When ordered Al0.5In0.5P (space group Cm, #8) is calculated with PBEsol (remark: doubtful: it includes the strain energy of another functional's geometry), the energy of mixing from InP and AlP in the P63mc structure is 0.227 meV/atom.